Simulation summary

[PBEsol] Na5BiO5 (#12): CBM effective mass = 0.37 m_0
[LDA] C2H12Ga2N2 (P21/c): CBM effective mass = 0.97 m_0
[rev-vdW-DF2] tetragonal BiOBr (P4/nmm): CBM effective mass = 0.40 m_0
[rev-vdW-DF2] Sb2STe2 (#8): CBM effective mass = 0.27 m_0
[rVV10] C6H18Si2Po (#15): CBM effective mass = 0.47 m_0
[HSE06] BaHfN2O8 (#164): CBM effective mass = 0.73 m_0
[r2SCAN] TiSiO4 (P21) (remark: doubtful): CBM effective mass = 6.27 m_0
[PBEsol] ZrGeO4 (#14): CBM effective mass = 0.53 m_0